First-principles data

[r²SCAN+D3(BJ)] Cs₃AgAuI [No. 15] (remark: doubtful: it includes the strain energy of another functional's geometry): enthalpy of mixing ΔH_mix from the C2/c end members Cs₃Au₂I and Cs₃Ag₂I = 1.168 meV per atom